Simulation summary

r²SCAN+D3(BJ) predicts that HfTe8TiZr2 (P2/m) (at 4 GPa) has an a-axis lattice constant of 6.623 Å, a b of 3.822 Å, a unit-cell edge length c of 12.73 Å, a crystal density of 7.365 g cm⁻³, a nearest-neighbor distance averaged over all atoms of 2.813 Å and a shortest Hf–neighbor distance in the first coordination shell of 2.822 Å.

r2SCAN gives Rh3Te4 (C2/m) a crystal density of 8.755 g cm⁻³, a nearest-neighbor distance averaged over all atoms of 2.647 Å, an a-axis lattice constant of 13.02 Å, a b of 3.979 Å, a unit-cell edge length c of 6.865 Å and a cell angle beta (conventional cell) of 119.1 deg.

Stillinger-Weber (force field) gives Cd3Hg3SSe5 (Cm) a volume per atom of 27 Å³/atom.

PBEsol gives Co8TaTiW2 (P3m1) a B0 of 285 GPa.

WC predicts that Ga3Rh4Zr (R-3m) (-1% biaxial strain in the (0001) plane) has a DOS within ~0.2 eV of EF of 0.555 states/eV per atom.

PBEsol predicts that Co5Cu2Ti7 (P4/mmm) (on the lattice of Co5Cu2Al7) has a nearest-neighbor distance averaged over all atoms of 2.464 Å and an average distance from the Ti site to its first coordination shell of 2.571 Å.

PBEsol gives Sn3GeN2 (P63/mmc) an E_f of 0.3 eV/atom.

MACE-MPA-0 (machine-learned potential) predicts that CoGePdSi3 (R3m) has a C44 of 46.46 GPa, a Poisson's ratio (Voigt–Reuss–Hill average) of 0.370, a polycrystalline P-wave velocity of 5.724 km s⁻¹, a vt (polycrystal) of 2.603 km s⁻¹ and an elastic Debye temperature θD of 353.9 K.

r2SCAN gives Cd4OS3 (Pmn21) (-1.5% uniaxial strain along [100]) a volume per atom of 23 Å³/atom.

vdW-DF-cx gives BiLaS (P4/nmm) (-2.4% biaxial strain in the (001) plane, other dimensions held) (remark: doubtful: the k-mesh, or the interpolation on it, may be too coarse) a DOS within ~0.2 eV of EF of 0.107 states/eV per atom.

PBEsol gives Be5Hg3S7Se (P3m1) (+1.6% biaxial strain in the (10-10) plane) an E_strain of 4.305 meV/atom and an avg. in-plane stress (+ = tension) of 2.391 GPa.

HSE06@PBE gives LuF3 (lutetium fluoride) (Pm-3m) (+2.4% uniaxial strain along [001]) a calculated band-gap energy of 9.1 eV.

MACE-MPA-0 (machine-learned potential) predicts that TiFe2Ga (P4/mmm) has a C44 of 111.6 GPa, a Poisson's ratio (Voigt–Reuss–Hill average) of 0.277, a polycrystalline P-wave velocity of 6.003 km s⁻¹, a vt (polycrystal) of 3.333 km s⁻¹ and an elastic Debye temperature θD of 476.0 K.

r2SCAN predicts that KBe2BO3Br2 (R32) has an electron effective mass of 0.43 m_0.

PBEsol predicts that Ag2Au2BiSn (Cmcm) has a volume per atom of 21 Å³/atom.

rev-vdW-DF2 predicts that GeH4 (I-43m) (remark: doubtful) has a reciprocal of the direction-averaged inverse hole effective mass of 1.257 m_0.